Compound; Symmetry; System; Theory; Remark; Result
SiC; P6_3mc; Pb on Si's site at the triple Shockley stacking fault (5,3) on (0001), 4H polytype, Zhdanov numbers counted towards the Si face, charge 0, relative to its hexagonal site in the bulk; r²SCAN (VASP); not checked against measurements; "E_site (cubic stacking, 0.9 Å from the fault midplane toward the anion face) 0.053 eV; E_site at d = 1.6 Å from the fault center (cation-face side, hexagonal layer) -0.006 eV; E_site (cubic stacking, 3.5 Å from the fault midplane toward the anion face) 0.046 eV; relative energy of the site with local cubic stacking 4.1 Å from the fault midplane on the cation-face side 0.083 eV; E_site (cubic stacking, 13.5 Å from the fault midplane toward the anion face) 0.092 eV"
Ge; Fd-3m; N on Ge's site at the intrinsic stacking fault on (111), charge +1, relative to its site in the bulk; HSE06 on r²SCAN geometries (VASP); not checked against measurements; "E_site at d = 0.4 Å from the fault center (hexagonal layer) -0.026 eV; E_site at d = 2.9 Å from the fault center (hexagonal layer) 0.024 eV; site energy ΔE in a cubic (ABC) stacking environment, 3.7 Å from the central plane of the planar defect -0.019 eV"